DFT results

crystal, symmetry, case, functional, remark, density of states within about 0.4 eV of the Fermi level [states/eV per atom]
Ca2Pt3PdZn4, P-4m2, -, SCAN+rVV10, -, 0.301
Ca2CoC, I-42d, -, DFT-PBEsol, -, 0.604
WTiO4, I-4m2, "N-for-O substitution (NO) (next to 2 Ti and 1 W), 25% N doping", TPSS, -, 0.464
AgCuAl3, P-3m1, "Pd-for-Ag substitution (PdAg), sublattice concentration 1/8", DFT (LDA), -, 0.298
Y8IrZn2, P-1, -, BEEF-vdW, -, 0.917
Ga3Al3N5Sb, P3m1, "O substituting for N (site 1 of 5), 5% O", MS-PBEl, -, 0.086
Au6In2Sn, C2/m, "neutral Au vacancy defect (VAu) (next to 5 Au, 4 In and 1 Sn), supercell size: 27 atoms", hybrid DFT (HSE06), -, 0.279
Hf3Ir2CuAl3, P31m, "Pt-for-Ir substitution (PtIr), sublattice concentration 1/6", DFT (r2SCAN), -, 0.312
Nb3Cr, Fm-3m, "neutral Nb-on-Cr antisite, 32-atom cell", DFT-PBEsol, -, 1.245
HfIrAl2, Cmcm, "Au-for-Ir substitution (AuIr), sublattice concentration 1/8", HSEsol, -, 0.281
Sr2Pd4ZnP3, C222, -, hybrid DFT (HSE06), -, 0.355
Mo20B11C, C222, -, DFT-PBEsol, -, 0.528
TiPt6Ga, P4/mmm, "Au-for-Pt substitution (AuPt) (next to 2 Ga, 8 Pt and 2 Ti), sublattice concentration 1/24", DFT (r2SCAN), -, 0.435
YScSb2, R-3m, "Lu-for-Y substitution (LuY), sublattice concentration 1/7", MS1, -, 0.157
V5RuGa2, P-4m2, -, DFT-PBEsol, -, 1.024
orthorhombic Cu2GeSe3, -, "Pb-for-Ge substitution (PbGe), sublattice concentration 1/5", HISS, "doubtful: the average over energy may be far from the value at the Fermi level itself, and can even change the other way", 0.084
ScAl2Si, P4/mmm, -, optPBE-vdW, -, 0.405
Ni6GaAl5, Cmmm, "neutral Al vacancy defect (VAl) (site 3 of 3), supercell size: 36 atoms", hybrid DFT (HSE06), -, 0.345
hexagonal ZrO, -, -, SCAN+rVV10, -, 0.053
Ni3Au3InSn5, P3m1, "neutral Ni vacancy defect (VNi) (site 2 of 3), supercell size: 36 atoms", hybrid DFT (HSE06), -, 0.354
RuPdGa2, Fm-3m, "neutral Pd-on-Ga antisite, 32-atom cell", DFT (r2SCAN), -, 0.357
Ru5Rh2Al7, P2/m, "Sn-for-Al substitution (SnAl) (site 3 of 4), sublattice concentration 1/14", r2SCAN+rVV10, -, 0.526
CoNi2Ga6, P-3m1, -, hybrid DFT (HSE06), -, 0.367
CaPtGa, P-6m2, "neutral Pt vacancy defect (VPt), supercell size: 36 atoms", r2SCAN+SOC, -, 0.534
Cu2Sb2Se5, -, "neutral Sb vacancy defect (VSb) in a sheet, supercell size: 36 atoms", OFR2, -, 0.474
1T-TiTe2, -, "Ge-for-Ti substitution (GeTi), 11.1% Ge doping", rVV10, -, 0.515
HfTiMoCo, F-43m, -, DFT (r2SCAN), -, 0.878
MoPt2-type WPt2, -, "Ag-for-W substitution (AgW), sublattice concentration 1/9", DFT-PBEsol, -, 0.583
Ti4SiC2Sb, P-6m2, -, hybrid DFT (HSE06), -, 0.404
Ca2Pt2Ga, P-1, "Al substituting for Ga, 1 in 6", HSEsol, -, 0.273
Sn4SiGe5, Cm, -, optB88-vdW, -, 0.103
Ti3Pd5, P4/mmm, -, r2SCAN+D3(BJ)-ATM, -, 0.694